Computed values

calcium carbide (CaC2) (space group I4/mmm)
functional: GGA-PBEsol
elastic constant C11: 104.3 GPa
elastic constant C12: 31.89 GPa
elastic constant C13: 16.97 GPa
elastic constant C33: 249.9 GPa
elastic constant C44: -2.11 GPa

TiNbCu2 (space group P-6m2)
functional: GGA-PBEsol
remark: doubtful: the cell is unstable against strain in DFT
elastic constant C11: 133.5 GPa
elastic constant C12: 194.5 GPa
elastic constant C13: 94.72 GPa
elastic constant C33: 260.9 GPa
elastic constant C44: 48.63 GPa

NbW3 (space group Pm-3m), at the lattice parameters of NbIr3
functional: GGA-PBEsol
remark: doubtful
elastic constant C11: 32.00 GPa

Zr3CN (space group R3m)
functional: GGA-PBEsol
remark: doubtful: the cell is unstable against strain in DFT
elastic constant C11: 351.6 GPa
elastic constant C12: 80.95 GPa
elastic constant C13: 86.09 GPa
elastic constant C33: 317.2 GPa
elastic constant C44: -33.31 GPa

TaInN2 (space group P3m1)
functional: GGA-PBEsol
remark: doubtful: the cell is unstable against strain in DFT
elastic constant C11: 174.9 GPa
elastic constant C12: 68.38 GPa
elastic constant C13: 6.06 GPa
elastic constant C33: 21.68 GPa
elastic constant C44: -6.04 GPa

LiPb2Sn (space group Fm-3m)
functional: PET-OMat-S (machine-learned potential)
elastic constant C11: 37.83 GPa
elastic constant C12: 41.96 GPa
elastic constant C44: 8.28 GPa

rock-salt lanthanum antimonide (space group Fm-3m)
functional: PET-OMAD-S (machine-learned potential)
elastic constant C11: 127.1 GPa
elastic constant C12: 24.67 GPa
elastic constant C44: -2.45 GPa

ScGaAlN3 (space group P3m1), at the lattice parameters of ScInAlN3
functional: GGA-PBEsol
elastic constant C11: 322.1 GPa
elastic constant C12: 89.83 GPa
elastic constant C13: 18.99 GPa
elastic constant C33: 386.4 GPa

ZnSiN2 (space group R-3m)
functional: SevenNet-l3i5 (machine-learned potential)
elastic constant C11: 533.1 GPa
elastic constant C12: 212.6 GPa
elastic constant C13: 122.2 GPa
elastic constant C33: 428.3 GPa
elastic constant C44: -2.05 GPa

Ga2YN3 (space group P3m1)
functional: GGA-PBEsol
remark: doubtful: the cell is unstable against strain in DFT
elastic constant C11: 231.0 GPa
elastic constant C12: 98.96 GPa
elastic constant C13: 83.93 GPa
elastic constant C33: 316.9 GPa
elastic constant C44: -27.30 GPa

RhPtTi2 (space group P4/mmm)
functional: GGA-PBEsol
remark: doubtful: the cell is unstable against strain in DFT
elastic constant C11: 207.1 GPa
elastic constant C12: 264.0 GPa
elastic constant C13: 141.8 GPa
elastic constant C33: 350.6 GPa
elastic constant C44: 61.42 GPa

Ru2Rh (space group P-3m1)
functional: CHGNet 0.3.0 (machine-learned potential)
elastic constant C11: 392.3 GPa
elastic constant C12: 238.3 GPa
elastic constant C13: 219.1 GPa
elastic constant C33: 436.6 GPa
elastic constant C44: -358.8 GPa